| formula | symmetry | system | functional | total magnetic moment per atom [Bohr magnetons per atom] |
|---|---|---|---|---|
| MnRhAsO | Pmmn | spins parallel | DFT-PBEsol | 1.1 |